Simulation summary

HSE run on HfZrO4 (P21), Gd on Hf's site, an ordered alloy, with the pure elements as reservoirs (remark: a hybrid suits this metal reservoir poorly; the guest's 4f shell is frozen; not checked against measurements) finished: midgap formation energy = 1.11 eV, most stable charge state with the Fermi level at midgap = -1 e, formation energy (charge +1, Fermi level at VBM) = 2.28 eV, formation energy (charge -1, Fermi level at VBM) = 3.98 eV
HSE06-D3(BJ)//r²SCAN+rVV10 run on (101)-oriented alpha-cristobalite SiO2 with a silanol number of 4.9 OH/nm2 (all single silanols), reaction Ge-O-H* + SiH(NMe2)3 → Ge-O-SiH(NMe2)2* + HNMe2 (next cycle's ligand exchange; following O-H* + GeCl4 → O-GeCl3* + HCl and then O-GeCl3* + H2O → O-GeCl2(OH)* + HCl and then O-GeCl2(OH)* + H2O → O-GeCl(OH)2* + HCl and then O-GeCl(OH)2* + H2O → O-Ge(OH)3* + HCl; the grafted Ge is bonded to one O of the surface), lateral cell size 1.63 nm² (remark: not checked against measurements) finished: initial-state adsorption energy ΔE_ads (negative if energetically favourable) = -1.18 eV, E_rxn (non-interacting reactants to non-interacting products) = -1.06 eV, E_rxn at the preferred site among those considered (non-interacting reactants to non-interacting products) = -1.18 eV, energy of reaction with all products still adsorbed, relative to the isolated reactants = -1.57 eV, desorption energy of the gaseous byproduct = 0.51 eV